First-principles data

When the reaction Zn* + F* + Hacnac(g) → Zn(acnac)* + HF(g) (acnac = 4-iminopent-2-en-2-olate) at a top Zn atom (originally bonded to 5 F) on (110) ZnF2 (1.65 nm² surface cell) is calculated with rev-vdW-DF2//r²SCAN+rVV10 (remark: not checked against measurements), the reaction energy of the ligand's uptake is -0.47 eV.